Simulation summary

| compound | system | method | remark | result |
|---|---|---|---|---|
| aqueous cleavage of the Si-N bond of Si(OSi(OH)3)(OH)2-NHSiH3 (a cluster model of nitride with silica on it) by HF2⁻ with NH4⁺ | with 3 extra water molecules treated explicitly, 1 mol L⁻¹ preassembled etchant, via an associative pathway | PBE0-D3(BJ)/SMD//B3LYP-D4 | this method missed its lab check; the change with temperature is unreliable; ωB97M-V's Si-N barriers are far below those from measured etch rates | log10 of the Eyring rate per bond in s⁻¹ (80 °C, 1 mol/L of preassociated etchant) 4.9 |
| Si-Si bond cleavage in SiH$_2$F-SiH$_3$ (a cluster model of silicon) by F⁻ in aqueous solution | 3 additional explicit H₂O, etchant at 1 mol L⁻¹, associative reaction path | ωB97M-V/SMD//B3LYP-D4 | this method missed its lab check; the change with temperature is unreliable; rough, as its top isn't a saddle | log10 of the Eyring rate per bond in s⁻¹ (80 °C, 1 mol/L of etchant) 3.2 |
| HF-mediated Si–O bond scission in the SiO$_2$ model cluster Si(OH)$_2$F-OSiH$_3$ in water | 4 additional explicit H₂O, etchant at 1 mol L⁻¹, associative reaction path | LC-ωPBE-D3(BJ)/SMD//B3LYP-D4 | this method missed its lab check; the change with temperature is unreliable | log10 of the Eyring rate per bond in s⁻¹ (80 °C, 1 mol/L of etchant) 4.9 |
| Si-N cleavage reaction in silicon nitride wet etching by aqueous OH⁻ (model cluster Si(OH)$_3$-NH$_2$) | 6 additional explicit H₂O, etchant at 1 mol L⁻¹, associative reaction path | PBE0-D3(BJ)/SMD//B3LYP-D4 | this method missed its lab check; the change with temperature is unreliable; ωB97M-V's Si-N barriers are far below those from measured etch rates | log10 of the Eyring rate per bond in s⁻¹ (80 °C, 1 mol/L of etchant) 5.0 |
| the aqueous cleavage of the Ge-Si bond of GeH(SiH3)2-SiH3 (a cluster model of SiGe) by HF with H3O⁺ | 3 further explicit waters, etchant at 1 mol/L, its parts already together, dissociative path | LC-ωPBE-D3(BJ)/SMD//B3LYP-D4 | this method missed its lab check; the change with temperature is unreliable; ωB97M-V's barriers for Ge and SiGe are far above those from measured etch rates | log10 of the Eyring rate per bond in s⁻¹ (80 °C, 1 mol/L of preassociated etchant) -16.9 |
| splitting of the Si–Si bond of the Si model cluster SiH$_3$-SiH$_3$ on reaction with the HF$_2$⁻ anion under aqueous conditions | no extra explicit H2O, [etchant] = 1 M, associative mechanism | ωB97M-V/C-PCM//B3LYP-D4 | this method missed its lab check; the change with temperature is unreliable; B3LYP-D4 and ωB97M-V disagree, so the saddle may be misplaced; with so few waters the barrier may be far off | log10 of the Eyring rate per bond in s⁻¹ (80 °C, 1 mol/L of etchant) 1.6 |
| the aqueous cleavage of the Sn-O bond of Sn(OH)3-OSn(OH)3 (a cluster model of SnO2) by acid hydrolysis with H3O⁺ | 4 further explicit waters, etchant at 1 mol/L, hydrolysis | LC-ωPBE-D3(BJ)/SMD//B3LYP-D4 | this method missed its lab check; the change with temperature is unreliable; the metal has fewer neighbors than in many solids, so may react far more easily than its film; the metal may hold too few waters; ωB97M-V's barriers on metals are below measured ones; forms with a further bridge, which can be much lower, were left out | log10 of the Eyring rate per bond in s⁻¹ (80 °C, 1 mol/L of etchant) 5.8 |
| the aqueous cleavage of the Si-O bond of SiF3-OSi(OH)3 (a cluster model of SiO2) by OH⁻ | no further explicit waters, etchant at 1 mol/L, associative path | PBE0-D3(BJ)/SMD//B3LYP-D4 | this method missed its lab check; the change with temperature is unreliable; with so few waters the barrier may be far off | log10 of the Eyring rate per bond in s⁻¹ (80 °C, 1 mol/L of etchant) 0.4 |
| H$_3$PO$_4$-mediated Ta–O bond scission in the Ta$_2$O$_5$ model cluster TaO(OH)$_2$-OTaO(OH)$_2$ in water | microsolvated by 4 extra waters, 1 mol/L etchant, metal binds the entering ligand first | r²SCAN-D4/SMD//B3LYP-D4 | this method missed its lab check; the change with temperature is unreliable; the metal has fewer neighbors than in many solids, so may react far more easily than its film; the metal may hold too few waters; ωB97M-V's barriers on metals are below measured ones; forms with a further bridge, which can be much lower, were left out | log10 of the Eyring rate per bond in s⁻¹ (80 °C, 1 mol/L of etchant) 3.5; log10 of the Eyring rate per bond in s⁻¹ (160 °C, 1 mol/L of etchant) 5.1 |
| wet-etch step in which H$_3$PO$_4$(aq) cleaves the Ga-O bond of Ga(OH)$_2$(H$_2$O)-OSn(OH)$_3$ (a cluster standing in for IGZO, ITO or another oxide of In, Ga, Zn or Sn) | microsolvated by 3 extra waters, 1 mol/L etchant, metal binds the entering ligand first | ωB97M-V/C-PCM//B3LYP-D4 | this method missed its lab check; the change with temperature is unreliable; rough, as its top isn't a saddle; the metal has fewer neighbors than in many solids, so may react far more easily than its film; the metal may hold too few waters; ωB97M-V's barriers on metals are below measured ones; forms with a further bridge, which can be much lower, were left out | log10 of the Eyring rate per bond in s⁻¹ (80 °C, 1 mol/L of etchant) 7.7; log10 of the Eyring rate per bond in s⁻¹ (160 °C, 1 mol/L of etchant) 8.7 |
| the aqueous cleavage of the Al-P bond of AlCl2(H2O)-PH2 (a cluster model of AlP) by acid hydrolysis with H3O⁺ | 3 further explicit waters, etchant at 1 mol/L, hydrolysis | DLPNO-CCSD(T)/CBS//B3LYP-D4 plus ωB97M-V/SMD solvation | this method missed its lab check; the change with temperature is unreliable; the metal has fewer neighbors than in many solids, so may react far more easily than its film; the metal may hold too few waters; ωB97M-V's barriers on metals are below measured ones | log10 of the Eyring rate per bond in s⁻¹ (80 °C, 1 mol/L of etchant) 4.2; log10 of the Eyring rate per bond in s⁻¹ (160 °C, 1 mol/L of etchant) 3.8 |
| H$_3$PO$_4$-induced cleavage of the In-O bond in the In(OH)$_2$(H$_2$O)-OSn(OH)$_3$ cluster model of an In, Ga, Zn or Sn oxide (e.g. IGZO or ITO), in aqueous solution | microsolvated by 3 extra waters, 1 mol/L etchant, metal binds the entering ligand first | LC-ωPBE-D3(BJ)/SMD//B3LYP-D4 | this method missed its lab check; the metal has fewer neighbors than in many solids, so may react far more easily than its film; the metal may hold too few waters; ωB97M-V's barriers on metals are below measured ones; forms with a further bridge, which can be much lower, were left out | log10 of the Eyring rate per bond in s⁻¹ (25 °C, 1 mol/L of etchant) 5.5 |